Relaxed structures from a DFT study of interstitial O near the interface of HfO2/SiO2 on Si(110)

They can include metastable forms and reference structures, such as a clean host or a free molecule. Learned potentials proposed many of the starting structures, and made any amorphous part.

A periodic cell (H4Hf34O131Si122, charge +1, net moment 1 μB), relaxed in r2SCAN:
291
Lattice="10.8885 0 0 0 11.549 0 -0.6497 0.8591 35.8661" pbc="T T T"
Si 2.39 5.852 0.145
Si 8.011 5.999 0.246
Si 6.695 7.974 0.237
Si 2.538 9.867 0.23
Si 6.748 3.962 0.323
Si 1.169 7.914 0.301
Si 7.89 10.034 0.321
Si 2.572 2.137 0.442
Si 1.218 0.228 0.541
Si 6.482 0.378 0.508
Si 8.091 2.047 0.493
Si 1.088 3.943 0.512
Si 3.911 5.967 2.06
Si 5.293 7.909 2.163
Si 3.872 9.807 2.211
Si 5.346 4.072 2.253
Si 9.321 5.984 2.251
Si 10.715 7.916 2.269
Si 9.314 9.855 2.255
Si 5.168 0.208 2.39
Si 10.756 0.169 2.437
Si 9.422 2.101 2.399
Si 3.918 2.188 2.352
Si 10.684 4.055 2.425
Si 2.582 5.99 4.093
Si 6.599 7.903 4.145
Si 6.621 0.194 4.236
Si 7.972 2.121 4.242
Si 2.534 2.161 4.247
Si 6.645 4.079 4.21
Si 7.996 6 4.191
Si 1.177 7.9 4.197
Si 2.557 9.798 4.187
Si 7.98 9.812 4.199
Si 1.232 0.194 4.295
Si 1.194 4.096 4.288
Si 3.914 2.146 6.147
Si 5.274 4.067 6.122
Si 3.898 5.99 6.077
Si 9.35 6.004 6.121
Si 5.268 7.898 6.086
Si 10.732 7.905 6.139
Si 3.916 9.829 6.125
Si 9.342 9.822 6.137
Si 5.268 0.205 6.151
Si 10.71 0.198 6.154
Si 9.35 2.138 6.167
Si 10.708 4.07 6.2
Si 1.192 0.207 8.042
Si 6.635 4.073 8.043
Si 2.555 5.968 8.043
Si 7.985 5.999 8.027
Si 6.593 7.908 8.023
Si 6.619 0.217 8.078
Si 2.557 2.134 8.068
Si 7.992 2.138 8.101
Si 1.185 4.061 8.126
Si 1.212 7.921 8.058
Si 2.57 9.837 8.071
Si 7.971 9.819 8.068
Si 9.392 6.021 9.905
Si 5.203 7.883 9.93
Si 10.674 11.739 9.9
Si 9.381 2.148 10.025
Si 3.912 2.171 9.997
Si 5.315 4.054 9.985
Si 3.883 5.936 10.002
Si -0.15 7.931 9.972
Si 9.319 9.822 10.008
Si 3.895 9.854 10.043
Si 5.279 11.767 10.01
Si -0.177 4.084 10.066
Si 1.169 11.81 11.735
Si 2.402 2.232 11.808
Si 6.833 4.036 11.806
Si 8.067 6.006 11.798
Si 6.612 7.849 11.776
Si 1.233 7.898 11.877
Si 7.952 9.751 11.946
Si 6.678 11.781 11.909
Si 8.115 2.081 12.011
Si 2.523 5.952 11.96
Si 2.509 9.875 11.986
Si 1.003 4.104 12.124
Si 5.354 4.12 13.535
Si 5.15 0.464 13.647
Si 3.816 2.367 13.605
Si 0.047 0.548 13.723
Si 5.298 7.997 13.691
Si 4.001 6.013 13.797
Si 9.258 6.029 13.799
Si -0.029 7.719 13.809
Si 4.067 9.965 13.773
Si 9.315 9.415 13.882
O 9.952 10.874 14.122
Si 9.22 2.065 14.15
Si 10.438 4.086 14.171
O 1.369 0.538 14.719
H 5.791 0.762 14.934
H 8.27 6.23 14.893
O 6.197 8.291 15.021
O 3.275 2.8 15.128
O 5.611 4.004 15.2
O 0.887 7.73 15.202
O 3.452 5.48 15.281
O 8.653 8.968 15.304
O 8.284 1.509 15.407
O 3.824 9.766 15.391
O 0.288 4.304 15.648
Si 4.083 4.054 15.856
Si 7.188 9.148 15.967
O 6.946 10.76 15.988
O 0.564 10.14 16.223
Si 1.306 11.573 16.251
Si 7.662 0.553 16.603
Si 0.978 8.617 16.553
Si 3.454 9.933 16.944
O 2.72 11.382 16.999
O 0.458 1.079 17.069
Si -0.098 4.54 17.198
O 2.457 8.669 17.214
O 9.429 5.415 17.347
O 4.034 3.939 17.437
O 7.053 8.505 17.412
O 6.554 1.354 17.506
O 8.81 11.595 17.626
O -0.048 8.11 17.665
O 10.445 3.184 17.997
O 1.095 5.287 17.995
O 4.552 9.942 18.126
Si 0.47 1.934 18.419
O 7.067 5.895 18.641
Si 8.658 5.775 18.704
O 1.937 2.309 19.006
Si 6.519 1.782 19.089
O 9.004 7.351 19.147
Si 10.498 8.037 19.225
O 7.308 3.155 19.306
Hf 6.854 7.932 19.254
Hf 3.658 3.712 19.364
Hf 9.125 11.142 19.512
Si 1.276 5.576 19.607
O -0.135 1.055 19.674
O 5.008 2.046 19.725
O 4.773 7.901 19.681
Si 4.245 9.483 19.678
O 2.861 5.592 19.856
O 7.742 9.62 19.911
O 7.267 0.607 19.97
O 0.618 7.024 19.966
O 10.397 9.466 19.976
O 9.01 4.989 20.078
O 2.748 9.809 20.135
O 0.591 4.398 20.467
O 5.036 4.763 20.501
Hf 7.014 4.533 20.712
O 5.261 10.106 20.766
O 6.707 6.698 21.025
Hf 1.621 1.457 21.079
O 3.005 2.955 21.139
Hf 4.486 6.624 21.425
O 9.044 11.293 21.549
Hf 6.934 10.763 21.638
O 3.19 12.027 21.794
Hf 10.108 4.664 21.923
Hf 4.603 2.103 21.985
O 6.411 3.045 22.045
O 3.092 7.958 22.024
O 0.735 11.199 21.992
O 9.55 7.43 22.08
Hf 2.494 9.993 22.149
Hf 10.001 9.423 22.237
O 8.086 5.013 22.524
O 7.81 9.197 22.616
O 5.665 12.01 22.63
O 9.46 2.873 22.68
O 1.027 2.166 22.824
O 3.405 5.564 22.802
Hf 7.745 7.108 22.826
O 0.529 5.544 23
O 0.95 8.775 22.951
O 5.615 7.396 23.104
Hf 10.148 0.878 23.229
Hf 1.79 6.975 23.465
O 3.772 2.884 23.723
Hf 7.592 2.912 23.745
O 3.791 10.017 23.761
O 8.238 0.972 23.88
O 9.807 10.489 23.896
O 5.997 4.681 24.439
Hf 4.03 4.828 24.539
Hf 4.89 8.49 24.621
O 6.297 10.127 24.619
Hf 4.976 11.679 24.578
Hf 1.915 2.294 24.742
O 6.061 1.875 24.794
O 8.355 6.718 24.757
O 3.344 7.117 24.839
O 0.194 1.151 25.009
O 3.134 0.767 25.256
O 2.092 4.275 25.27
O 0.696 6.81 25.367
Hf 8.286 10.537 25.404
O 7.974 3.515 25.645
Hf 7.165 5.44 26.018
O 5.879 7.079 25.997
O 9.724 9.217 26.005
Hf 9.808 7.338 26.129
O 8.876 12.032 26.482
O 3.905 5.41 26.649
O 4.523 9.234 26.599
O 5.276 11.804 26.636
Hf 6.463 2.335 26.738
Hf 1.76 5.675 26.805
O 1.605 2.048 26.883
Hf -0.102 12.068 27.046
O 7.38 9.826 27.067
O 4.411 2.562 27.175
O 8.585 6.14 27.339
Hf 3.261 0.793 27.407
O 6.245 4.267 27.404
O 1.746 10.837 27.372
Hf 4.473 7.336 27.458
O 0.148 4.668 27.566
O 2.458 7.545 27.609
Hf 5.741 10.203 27.92
O -0.115 7.413 27.994
Hf 1.131 9.041 28.259
Hf 4.406 4.174 28.41
O 6.809 1.637 28.526
O -0.424 1.75 28.489
O 2.466 4.556 28.476
O -0.499 10.451 28.462
Hf 1.044 3.042 28.693
O 5.364 8.499 28.942
Hf 9.78 5.67 28.979
O 4.915 6.052 29.026
O 4.301 11.432 29.015
O 2.641 1.833 29.26
O 8.258 4.623 29.733
O 8.033 11.286 29.654
Si 9.499 10.625 29.814
Si 7.309 1.154 29.971
O 0.199 4.329 30.133
O 1.742 8.981 30.075
O 4.696 3.287 30.302
O 9.191 9.147 30.291
Hf 4.109 1.135 30.583
O 8.346 2.187 30.63
Hf 5.361 7.21 30.631
O 9.76 6.729 30.66
O 6.033 0.907 30.928
O -0.48 11.451 30.864
Si 8.174 3.737 31.073
O 7.229 7.51 31.05
Si 8.788 7.888 31.19
O 3.996 8.393 31.377
Si 2.401 8.482 31.483
O 0.429 2.293 31.637
Si 0.054 3.879 31.699
Si 5.195 4.039 31.7
O 4.823 5.585 31.709
O 6.79 3.892 31.889
O 1.799 7.027 31.878
Si -0.229 0.875 32.109
O 9.394 4.069 32.117
O 3.277 11.768 32.113
O 1.102 4.645 32.665
O 9.008 8.354 32.73
O 1.995 9.486 32.676
O 4.417 3.089 32.796
O 9.271 1.098 32.911
Si 1.292 6.19 33.149
Si 2.269 11.013 33.123
O 0.839 11.758 33.113
O -0.167 6.635 33.663
Si 9.584 7.69 34.058
Si 4.338 3.053 34.418
O 2.28 6.406 34.449
Si 8.948 1.152 34.478
O 2.749 10.945 34.691
O 8.122 2.492 34.896
O 2.794 3.067 34.903
O 5.097 4.403 34.934
O 8.419 6.893 34.857
H 5.133 8.806 34.92
O 8.168 11.331 34.889
O 5.014 1.687 34.994
O 10.24 8.844 34.993
O -0.532 1.27 35.227
H -0.517 4.617 35.25

A periodic cell (H4Hf34O131Si122, charge -1, net moment 1 μB), relaxed in r2SCAN:
291
Lattice="10.8885 0 0 0 11.549 0 -0.6497 0.8591 35.8661" pbc="T T T"
Si 2.416 5.847 0.155
Si 2.559 9.859 0.242
Si 6.77 3.949 0.322
Si 8.031 5.989 0.258
Si 1.194 7.905 0.291
Si 6.722 7.965 0.254
Si 7.919 10.025 0.338
Si 1.24 0.218 0.545
Si 6.511 0.364 0.513
Si 8.114 2.038 0.503
Si 2.599 2.124 0.458
Si 1.123 3.933 0.519
Si 3.942 5.952 2.063
Si 5.318 7.9 2.178
Si 10.733 7.905 2.24
Si 3.901 9.795 2.214
Si 5.368 4.054 2.25
Si 9.348 5.965 2.251
Si 9.337 9.84 2.271
Si 5.2 0.196 2.394
Si 10.778 0.155 2.437
Si 9.451 2.084 2.401
Si 3.944 2.167 2.363
Si 10.711 4.042 2.428
Si 2.608 5.975 4.096
Si 6.658 0.171 4.241
Si 8.007 2.101 4.246
Si 6.684 4.05 4.2
Si 8.018 5.983 4.189
Si 1.203 7.882 4.154
Si 6.632 7.886 4.159
Si 2.582 9.787 4.189
Si 8.016 9.795 4.231
Si 1.251 0.174 4.299
Si 2.557 2.141 4.26
Si 1.222 4.077 4.293
Si 5.31 4.032 6.105
Si 3.963 5.954 6.062
Si 9.365 5.979 6.12
Si 5.311 7.886 6.106
Si 10.743 7.888 6.071
Si 3.958 9.807 6.119
Si 5.316 0.182 6.162
Si 10.726 0.178 6.161
Si 3.951 2.114 6.151
Si 9.371 2.119 6.181
Si 10.727 4.059 6.203
Si 9.355 9.801 6.196
Si 1.311 7.85 7.895
Si 2.626 5.921 8.017
Si 7.975 5.978 8.017
Si 6.653 7.927 8.042
Si 2.594 9.816 8.049
Si 1.223 11.732 8.036
Si 2.573 2.124 8.06
Si 7.996 2.124 8.113
Si 1.209 4.039 8.125
Si 6.629 4.051 8.052
Si 6.675 11.717 8.092
Si 8.089 9.8 8.221
Si -0.057 7.773 9.724
Si 9.414 5.947 9.863
Si 5.248 7.905 9.94
Si -0.179 11.701 9.889
Si 9.396 2.084 10.025
Si 3.888 2.178 10.012
Si 5.293 4.075 10.004
Si 3.875 5.982 10.041
Si 3.912 9.844 10.027
Si 5.25 11.785 9.968
Si -0.174 4.031 10.062
Si 9.567 9.699 10.317
Si 2.37 2.254 11.845
Si 6.849 4.082 11.806
Si 8.113 6.051 11.786
Si 6.688 7.914 11.779
O 10.428 9.239 11.844
Si 1.161 11.816 11.76
Si 0.947 8.169 11.867
Si 6.587 11.829 11.884
Si 8.078 2.083 11.994
Si 2.43 6.096 11.975
Si 2.548 9.9 11.977
Si 7.921 9.899 12.033
Si 1.013 4.144 12.121
Si 5.33 4.174 13.514
Si 3.802 2.409 13.614
Si 5.11 0.511 13.667
Si 5.385 8.037 13.684
Si -0.113 11.692 13.699
Si 9.26 5.972 13.824
Si 3.99 6.091 13.783
Si 9.527 9.64 13.835
Si 4.112 9.966 13.769
Si -0.056 7.713 13.962
Si 9.231 1.871 14.11
Si 10.427 3.975 14.143
O 1.242 11.899 14.699
H 5.876 0.821 14.88
H 8.219 6.15 14.88
O 6.382 8.325 14.965
O 3.246 2.868 15.141
O 5.591 4.065 15.195
O 3.451 5.561 15.292
O 0.879 7.62 15.348
O 8.775 9.415 15.347
O 8.255 1.459 15.419
O 3.845 9.694 15.397
O 0.25 4.231 15.657
Si 4.066 4.125 15.835
Si 7.288 9.247 15.93
O 6.787 10.791 16.127
Si 1.264 11.506 16.247
O 0.508 10.08 16.343
Si 7.593 0.571 16.621
Si 0.988 8.567 16.639
Si 3.469 9.922 16.927
O 2.707 11.357 16.961
O 0.459 1.054 17.068
Si -0.129 4.501 17.189
O 2.477 8.669 17.275
O 4.022 3.999 17.434
O 9.41 5.397 17.366
O 7.175 8.508 17.363
O 6.527 1.425 17.533
O 8.746 11.622 17.666
O -0.008 8.049 17.775
O 10.414 3.156 18.018
O 1.051 5.246 18.027
O 4.556 9.962 18.137
Si 0.457 1.912 18.405
Si 8.643 5.767 18.715
O 7.05 5.885 18.654
O 1.923 2.305 19.004
Si 6.507 1.805 19.112
O 8.971 7.343 19.183
Hf 6.842 7.946 19.172
Hf 3.638 3.725 19.333
Si 10.475 8.001 19.306
O 7.31 3.164 19.36
Hf 9.102 11.138 19.514
Si 1.231 5.526 19.634
O -0.139 1.036 19.676
O 4.993 2.071 19.746
O 4.76 7.914 19.67
Si 4.218 9.494 19.672
O 2.817 5.581 19.873
O 7.694 9.624 19.919
O 7.239 0.615 19.992
O 10.365 9.444 20.034
O 8.996 4.997 20.099
O 0.55 6.949 20.064
O 2.716 9.81 20.13
O 0.569 4.328 20.497
O 5.012 4.787 20.49
Hf 6.989 4.562 20.725
O 5.201 10.116 20.797
O 6.684 6.724 21.025
Hf 1.592 1.495 21.073
O 2.982 2.976 21.138
Hf 4.472 6.642 21.407
Hf 6.896 10.765 21.629
O 9.016 11.3 21.561
O 3.159 12.049 21.785
Hf 10.084 4.66 21.931
Hf 4.574 2.118 21.969
O 3.072 7.972 22.021
O 0.712 11.222 22.008
O 6.372 3.074 22.064
O 9.525 7.457 22.107
Hf 2.471 10.014 22.136
Hf 9.974 9.442 22.258
O 8.062 5.029 22.537
O 7.787 9.223 22.646
O 5.641 12.027 22.632
O 9.425 2.879 22.692
O 0.998 2.189 22.834
O 3.389 5.581 22.798
Hf 7.714 7.129 22.819
O 0.507 5.556 22.996
O 0.933 8.793 22.954
O 5.586 7.413 23.108
Hf 10.124 0.892 23.231
Hf 1.77 6.99 23.449
O 3.743 2.897 23.726
Hf 7.56 2.919 23.749
O 3.762 10.034 23.76
O 8.212 0.98 23.895
O 9.799 10.515 23.92
O 5.966 4.691 24.448
Hf 4 4.837 24.531
Hf 4.854 8.506 24.617
O 6.259 10.143 24.628
Hf 4.946 11.695 24.573
Hf 1.89 2.308 24.741
O 6.033 1.888 24.802
O 8.322 6.717 24.757
O 3.312 7.133 24.838
O 0.168 1.173 25.016
O 3.106 0.778 25.258
O 2.064 4.288 25.27
O 0.672 6.818 25.361
Hf 8.255 10.556 25.394
O 7.945 3.526 25.651
Hf 7.133 5.453 26.016
O 5.853 7.095 25.998
O 9.67 9.209 25.994
Hf 9.78 7.336 26.12
O 8.857 12.038 26.485
O 3.879 5.421 26.648
O 4.49 9.244 26.603
O 5.243 11.816 26.637
Hf 6.435 2.35 26.742
Hf 1.734 5.688 26.802
O 1.585 2.06 26.888
Hf -0.123 12.08 27.044
O 7.35 9.854 27.067
O 4.386 2.575 27.18
O 8.56 6.145 27.338
Hf 3.239 0.804 27.411
O 6.219 4.28 27.41
O 1.725 10.845 27.373
Hf 4.449 7.345 27.459
O 0.127 4.673 27.56
O 2.436 7.555 27.607
Hf 5.71 10.213 27.92
O -0.135 7.417 27.983
Hf 1.107 9.046 28.259
Hf 4.379 4.184 28.417
O 6.794 1.644 28.523
O -0.447 1.761 28.486
O 2.441 4.568 28.476
O 10.366 10.454 28.453
Hf 1.025 3.048 28.7
O 5.353 8.503 28.937
Hf 9.759 5.673 28.976
O 4.888 6.062 29.027
O 4.28 11.445 29.018
O 2.623 1.845 29.265
O 8.016 11.292 29.649
O 8.243 4.623 29.73
Si 9.481 10.628 29.81
Si 7.294 1.16 29.968
O 0.179 4.341 30.126
O 1.72 8.977 30.07
O 4.684 3.298 30.302
O 9.169 9.151 30.281
Hf 4.095 1.148 30.595
O 8.333 2.19 30.625
O 9.744 6.738 30.644
Hf 5.347 7.211 30.635
O 6.02 0.912 30.923
O -0.495 11.454 30.852
O 7.216 7.512 31.043
Si 8.165 3.74 31.074
Si 8.775 7.894 31.192
O 3.981 8.401 31.359
Si 2.386 8.476 31.48
O 0.413 2.293 31.604
Si 0.047 3.881 31.695
Si 5.183 4.039 31.71
O 4.813 5.586 31.708
O 6.781 3.899 31.884
O 1.799 7.016 31.864
Si -0.236 0.875 32.104
O 9.387 4.072 32.11
O 3.279 11.749 32.1
O 1.111 4.636 32.644
O 9.004 8.355 32.724
O 1.982 9.483 32.666
O 4.416 3.072 32.791
O 9.273 1.096 32.91
Si 1.291 6.182 33.147
Si 2.27 11.005 33.127
O 0.849 11.762 33.08
O -0.183 6.614 33.612
Si 9.595 7.685 34.053
Si 4.361 3.036 34.428
O 2.278 6.405 34.432
Si 8.975 1.143 34.493
O 2.755 10.94 34.68
O 8.15 2.483 34.898
O 2.818 3.05 34.905
O 5.131 4.39 34.91
O 8.434 6.897 34.852
O -0.594 8.838 34.945
H 5.17 8.801 34.927
O 8.206 11.318 34.899
O 5.048 1.67 34.981
O -0.484 1.266 35.197
H -0.468 4.617 35.242

A periodic cell (H4Hf34O131Si122), relaxed in r2SCAN:
291
Lattice="10.8885 0 0 0 11.549 0 -0.6497 0.8591 35.8661" pbc="T T T"
Si 2.423 5.837 0.143
Si 2.566 9.852 0.232
Si 6.781 3.941 0.322
Si 8.042 5.98 0.252
Si 1.203 7.897 0.28
Si 6.733 7.957 0.253
Si 7.925 10.017 0.341
Si 1.249 0.21 0.543
Si 6.519 0.358 0.516
Si 8.122 2.031 0.504
Si 2.606 2.115 0.457
Si 1.131 3.924 0.516
Si 3.951 5.942 2.055
Si 5.376 4.045 2.249
Si 9.361 5.954 2.247
Si 5.325 7.892 2.174
Si 10.743 7.895 2.231
Si 3.908 9.787 2.208
Si 9.349 9.83 2.276
Si 10.789 0.145 2.437
Si 5.207 0.186 2.397
Si 9.465 2.074 2.4
Si 3.953 2.158 2.364
Si 10.724 4.031 2.428
Si 2.62 5.963 4.086
Si 1.216 7.872 4.138
Si 6.67 0.163 4.242
Si 8.018 2.092 4.241
Si 6.693 4.038 4.195
Si 8.025 5.971 4.18
Si 6.641 7.875 4.154
Si 2.592 9.779 4.184
Si 8.022 9.785 4.233
Si 1.26 0.165 4.301
Si 2.572 2.126 4.263
Si 1.235 4.064 4.294
Si 3.978 5.938 6.048
Si 10.748 7.873 6.045
Si 5.323 4.019 6.101
Si 9.368 5.969 6.111
Si 5.318 7.875 6.098
Si 3.972 9.801 6.114
Si 5.339 0.164 6.169
Si 10.732 0.176 6.161
Si 3.967 2.099 6.158
Si 9.371 2.114 6.181
Si 10.732 4.049 6.198
Si 9.374 9.79 6.195
Si 1.346 7.841 7.842
Si 2.637 5.901 7.996
Si 7.983 5.964 8.012
Si 6.643 7.898 8.049
Si 2.606 9.816 8.037
Si 1.226 11.725 8.035
Si 2.578 2.115 8.057
Si 7.997 2.119 8.117
Si 1.21 4.028 8.119
Si 6.623 4.048 8.058
Si 6.688 11.709 8.12
Si 8.083 9.761 8.208
Si -0.027 7.765 9.649
Si 9.426 5.954 9.859
Si 10.706 11.697 9.885
Si 9.381 2.082 10.034
Si 3.882 2.179 10.012
Si 5.282 4.079 10.011
Si 3.856 5.994 10.03
Si 5.243 7.911 9.951
Si 3.906 9.85 10.024
Si 5.25 11.786 9.985
Si -0.178 4.02 10.052
Si 9.566 9.695 10.305
Si 2.361 2.252 11.837
Si 6.841 4.111 11.806
Si 8.125 6.071 11.785
Si 6.695 7.93 11.78
Si 0.947 8.202 11.848
O 10.349 9.105 11.8
Si 1.137 11.821 11.763
Si 6.57 0.297 11.914
Si 8.064 2.098 12.006
Si 2.387 6.053 11.963
Si 2.545 9.922 11.976
Si 0.972 4.123 12.125
Si 7.919 9.923 12.06
Si 5.291 4.197 13.49
Si 3.775 2.426 13.616
Si 5.088 0.536 13.694
Si 5.381 8.063 13.678
Si -0.128 11.698 13.708
Si 9.277 5.987 13.819
Si 3.94 6.14 13.779
Si 4.099 9.986 13.789
Si 9.497 9.653 13.89
Si -0.045 7.739 13.973
Si 9.21 1.877 14.122
Si 10.413 3.976 14.165
O 1.234 0.352 14.688
H 5.835 0.855 14.914
H 8.252 6.2 14.882
O 6.379 8.331 14.955
O 3.216 2.911 15.125
O 5.549 4.127 15.164
O 3.414 5.6 15.276
O 0.894 7.645 15.341
O 8.234 1.464 15.417
O 8.766 9.393 15.38
O 3.851 9.684 15.407
O 0.243 4.239 15.661
Si 4.031 4.165 15.834
Si 7.263 9.245 15.953
O 6.782 10.798 16.105
Si 1.261 11.518 16.245
O 0.506 10.091 16.335
Si 7.585 0.571 16.633
Si 0.987 8.582 16.651
Si 3.47 9.934 16.94
O 2.712 11.371 16.938
O 0.46 1.073 17.054
Si -0.141 4.505 17.199
O 2.473 8.685 17.283
O 4.001 4.03 17.423
O 9.395 5.398 17.358
O 7.137 8.508 17.372
O 6.518 1.424 17.535
O 8.745 11.616 17.656
O -0.017 8.053 17.768
O 10.404 3.156 18.015
O 1.04 5.257 18.022
O 4.553 9.981 18.145
Si 0.456 1.917 18.406
O 7.04 5.893 18.649
Si 8.632 5.772 18.712
O 1.921 2.312 18.996
Si 6.502 1.809 19.118
O 8.966 7.348 19.172
Hf 6.833 7.947 19.199
Hf 3.639 3.733 19.34
Si 10.468 8.004 19.305
O 7.305 3.17 19.352
Hf 9.097 11.139 19.519
Si 1.226 5.529 19.633
O -0.138 1.032 19.666
O 4.988 2.077 19.742
O 4.754 7.922 19.672
Si 4.22 9.504 19.684
O 2.811 5.582 19.866
O 7.696 9.628 19.917
O 7.237 0.618 19.99
O 10.365 9.45 20.026
O 8.991 5.001 20.093
O 0.548 6.955 20.056
O 2.719 9.825 20.135
O 0.561 4.33 20.489
O 5.01 4.796 20.488
Hf 6.986 4.564 20.726
O 5.211 10.119 20.802
O 6.685 6.73 21.024
Hf 1.59 1.496 21.076
O 2.98 2.982 21.133
Hf 4.47 6.65 21.421
Hf 6.899 10.776 21.644
O 9.017 11.304 21.557
O 3.157 12.055 21.791
Hf 10.081 4.664 21.931
Hf 4.568 2.126 21.981
O 3.07 7.979 22.021
O 0.71 11.225 22.007
O 6.37 3.078 22.06
O 9.526 7.46 22.1
Hf 2.47 10.019 22.146
Hf 9.977 9.446 22.259
O 8.06 5.034 22.533
O 7.79 9.226 22.643
O 5.637 12.034 22.634
O 9.424 2.883 22.692
O 0.998 2.192 22.833
O 3.388 5.584 22.798
Hf 7.718 7.132 22.824
O 0.507 5.558 22.991
O 0.933 8.796 22.957
O 5.588 7.416 23.108
Hf 10.124 0.897 23.236
Hf 1.768 6.991 23.454
O 3.742 2.904 23.726
Hf 7.558 2.922 23.751
O 3.762 10.036 23.764
O 8.207 0.981 23.887
O 9.797 10.518 23.917
O 5.968 4.694 24.447
Hf 4.002 4.847 24.538
Hf 4.858 8.508 24.623
O 6.264 10.144 24.622
Hf 4.949 11.697 24.579
Hf 1.891 2.313 24.745
O 6.032 1.892 24.801
O 8.327 6.722 24.756
O 3.317 7.131 24.836
O 0.168 1.176 25.017
O 3.109 0.782 25.258
O 2.067 4.292 25.273
O 0.675 6.819 25.36
Hf 8.257 10.552 25.398
O 7.947 3.527 25.649
Hf 7.138 5.454 26.018
O 5.855 7.094 25.998
O 9.682 9.214 25.996
Hf 9.784 7.339 26.122
O 8.858 12.039 26.484
O 4.497 9.245 26.606
O 5.252 11.815 26.639
Hf 6.438 2.351 26.744
O 3.881 5.423 26.651
Hf 1.735 5.691 26.808
O 1.587 2.058 26.887
Hf -0.122 12.076 27.046
O 7.355 9.843 27.065
O 4.389 2.574 27.18
O 8.564 6.147 27.339
Hf 3.243 0.803 27.411
O 6.22 4.282 27.409
O 1.727 10.845 27.374
Hf 4.456 7.344 27.464
O 0.129 4.669 27.561
O 2.443 7.558 27.608
Hf 5.719 10.211 27.925
O -0.123 7.41 27.98
Hf 1.113 9.046 28.259
Hf 4.381 4.182 28.418
O 6.795 1.655 28.529
O -0.442 1.755 28.49
O 2.443 4.569 28.479
O 10.368 10.448 28.454
Hf 1.028 3.046 28.697
O 5.36 8.502 28.943
Hf 9.763 5.669 28.974
O 4.891 6.059 29.032
O 4.284 11.442 29.018
O 2.628 1.844 29.263
O 8.016 11.295 29.639
O 8.248 4.619 29.732
Si 9.478 10.624 29.807
Si 7.297 1.161 29.97
O 0.183 4.333 30.128
O 1.725 8.976 30.072
O 4.686 3.295 30.305
O 9.153 9.149 30.279
Hf 4.099 1.144 30.591
O 8.338 2.185 30.633
O 9.752 6.737 30.643
Hf 5.35 7.207 30.639
O 6.024 0.909 30.925
O -0.497 11.443 30.856
Si 8.17 3.737 31.076
O 7.219 7.498 31.054
Si 8.777 7.887 31.188
O 3.986 8.398 31.366
Si 2.391 8.474 31.479
O 0.416 2.285 31.611
Si 0.05 3.873 31.695
Si 5.188 4.037 31.709
O 4.813 5.582 31.715
O 6.786 3.897 31.887
O 1.803 7.012 31.864
Si -0.233 0.866 32.102
O 9.392 4.069 32.115
O 3.279 11.749 32.101
O 1.116 4.627 32.647
O 9.014 8.348 32.722
O 1.985 9.476 32.671
O 4.425 3.069 32.796
O 9.277 1.086 32.915
Si 1.3 6.173 33.141
Si 2.272 11.001 33.12
O 0.848 11.754 33.089
O -0.168 6.609 33.627
Si 9.604 7.679 34.047
Si 4.369 3.03 34.427
O 2.29 6.391 34.431
Si 8.981 1.137 34.493
O 2.762 10.936 34.678
O 8.152 2.475 34.902
O 2.827 3.044 34.912
O 5.136 4.383 34.92
O 8.444 6.891 34.853
O -0.593 8.833 34.948
H 5.176 8.794 34.931
O 8.218 11.31 34.912
O 5.053 1.665 34.991
O -0.484 1.267 35.209
H -0.469 4.604 35.248
